First-principles data

PET-OMat-S (machine-learned potential) run on Nb₃Ru₅Co₂Ag₂ (Pm, monoclinic), neutral Ag-on-Ru antisite (next to 2 Co, 4 Nb and 6 Ru), 24-atom cell, μ_i = μ_i(pure element) finished: formation energy E_f = 1.3 eV
r2SCAN meta-GGA run on Mg₃RhZn₈ (Cm, monoclinic), neutral vacant Zn site (site 1 of 4), 36-atom cell, μ_i = μ_i(pure element) finished: formation energy E_f = 0.4 eV